At the DFT-HSE06 level, SrCuBi (P-6m2) shows an elastic constant C33 of 74.05 GPa, an elastic constant C44 of 18.47 GPa, a Poisson's ratio (Hill average) of 0.240, a longitudinal speed of sound in a polycrystal of 3.366 km/s, a transverse speed of sound in a polycrystal of 1.967 km/s and an elastic Debye temperature of 212.8 K. At the DFT-r2SCAN level, copper cadmium tin selenide (Aem2) shows a formation energy of -0.38 eV/atom. According to DFT-PBEsol, ScAg3As2O8 (C2/m) (+2.4% (100) biaxial strain) (remark: doubtful) has a hole mass (harmonic mean over directions) of 3.077 m_e. At the DFT-r2SCAN level, Ag2SnSbSe4 (P2/m) shows a density of states within about 0.2 eV of the Fermi level of 0.209 states/eV per atom. At the rev-vdW-DF2 level, Nb2ReSe4Te2 (P3m1) shows a volume of 23.5 Å³/atom. According to DFT-PBEsol, UCo5Si3 (P4/mmm) has a spin polarisation near the Fermi level of 30.20 %, a shear modulus (Hill average) of 79.90 GPa, a Young's modulus (Hill average) of 207.9 GPa, an elastic constant C11 of 285.9 GPa, an elastic constant C12 of 45.13 GPa and an elastic constant C13 of 176.6 GPa. At the DFT-PBEsol level, La2Sb4O8BrCl (I4/mmm) shows a calculated smallest direct gap of 1.536 eV. At the DFT-r2SCAN level, SrIrCo (Imma) shows a bulk modulus of 102 GPa.